First-principles data

Mo3S4Se2 in Cm, on the lattice of Hf3S4Se2 / optB88-vdW / net magnetic moment μ 0.18 μB/atom
CaCu2Sn in R-3m / GGA-PBEsol / density of states within about 0.2 eV of the Fermi energy 0.261 states/eV per atom / G_Hill 29.02 GPa / Young's modulus (Voigt–Reuss–Hill average) 74.01 GPa / C11 148.8 GPa / C12 68.72 GPa / C13 23.07 GPa
SrPbCu2P2 in P-3m1 / HSE (remark: without LO-TO splitting) / ω_max(Γ) 265 cm-1
PbClI in P3m1, on the lattice of CaClI / r²SCAN+rVV10 / average nearest-neighbor distance 2.985 Å / average distance from the Pb site to its 6 nearest neighbors 3.034 Å
MgCdZn2O4 in P-42m / GGA-PBEsol (remark: doubtful: two programs disagree under PBEsol) / mean high-frequency relative permittivity 5.044 / static refractive index n(0) averaged over directions 2.246
Ta2Ru in P4/mmm / GGA-PBEsol / ρ × λ parallel to the c axis 20.53 10⁻¹⁶ Ω m²
Ag2MnSnS4 in I-42m / r²SCAN+rVV10 / largest single-site spin moment (m_max) 4.343 μB
ZrIrZnIn in F-43m / GGA-PBEsol (remark: without LO-TO splitting) / ω_max(Γ) 193 cm-1
LiZn2AlSe4 in I-42m / HISS / C13 45.42 GPa / C33 77.87 GPa / C44 36.97 GPa / ν (Hill average) 0.294 / longitudinal sound velocity vl (polycrystalline) 4.535 km s⁻¹ / polycrystalline transverse sound velocity 2.451 km s⁻¹
ScRhPd2 in P4/mmm / PBEsol+SOC / density of states within about 0.2 eV of the Fermi energy 1.050 states/eV per atom
Gd2Si2O7 in C2/m, at 20 GPa / PBEsol+U / theoretical bandgap energy 4.08 eV
SrPb2Bi in P4/mmm / PET-MAD-S 1.6 (machine-learned potential) / frequency of the lowest Γ-point optical mode (negative values denote imaginary frequencies) 28.35 cm-1